Simulation summary

CaMgSi (Pnma), (210) surface by r2SCAN → surface formation energy 0.9 J/m²